Computed values

formula  case  functional  remark  dissociation energy for release of a free Cl atom, defect charge q = +1 in both initial and final states [eV]
defect complex of an oxygen vacancy and an added chlorine atom near the a-HfO$_2$/a-InGaZnO$_4$ heterointerface  0.0 Å into the amorphous HfO2 from interface 1  hybrid DFT (HSE06)  one site in one model; includes a wider rearrangement of the stack; not checked against measurements  5.04